Computed values

compound; case; theory; remark; highest occupied level of the slab relative to vacuum [eV]; conduction band minimum of the slab relative to vacuum [eV]
amorphous HfO2 with 6.7 OH per nm²; full inhibitor layer of 1-octanethiol (bound by OctSH + OH* → C8H17S* + H2O), 1.19 nm² cell, 4.2 molecules per nm²; r2SCAN+rVV10; "one patch of a glass that a learned potential made; the full layer is unfavourable at 200 °C and 100 Pa"; -5.08; -2.18